Calculated properties

rock-salt SrTe (Fm-3m) | DFT-PBE | mean electron mass 0.32 electron masses